Calculated properties

Compound  Symmetry  Case  Theory  Remark  CBM depth below vacuum [eV]
Mg$_3$SnSe$_4$(100)  I$\bar{4}$2m, tetragonal  15.4 Å slab  HSE06  -  5.38
CaZnPH(11$\bar{2}$0)  P6$_3$mc, hexagonal  7.9 Å slab  r2SCAN  -  2.53
KHoS$_2$(11$\bar{2}$0)  R$\bar{3}$m, rhombohedral  4.0 Å slab  r2SCAN  not the ground state  3.62
Ca$_6$SeTe$_5$(010)  C2/m, monoclinic  19.8 Å slab  r2SCAN  -  2.90
W2SeTe3  Pmc21  sheet, 1 layer  TASK  doubtful  3.13
InTaO4  Cmmm  (100) surface, 16.9 Å film  HSE06  -  5.70
Ga$_4$Te$_2$SeS  -  ultrathin sheet  HSEsol  -  3.80
β-SrHN(001)  -  11.1 Å slab  HSE06  -  0.95